First-principles data

We ran PBEsol ΔSCF on r2SCAN+rVV10 geometries on a surface Al atom (bonded to 5 O, and to Cl of the adsorbate; 0.2 Å below the adsorbate-free surface's top heavy atom; one of 2 alike) beside intact adsorbed HfCl4 on bare α-Al2O3(1-102) (coverage 0.82 per nm²) (remark: its lab check passed, but had no case like this; its calibration, in a metal, may not carry over) and found that its Al 2p3/2 BE (vs. E_vac of the adsorbate-free surface, one-point calibration to experiment) is 78.99 eV.